Calculated properties

Y2Mo4Al3C3 [C2/c] was studied in r2SCAN, where its plasma frequency equals 2.01 eV, its rms Fermi velocity equals 2.03 ×10⁵ m/s, its resistivity times mean free path equals 26.5 ×10⁻¹⁶ Ω m², its lowest plasma frequency equals 1.78 eV, its highest plasma frequency equals 2.25 eV and its resistivity times mean free path along best axis equals 21.9 ×10⁻¹⁶ Ω m².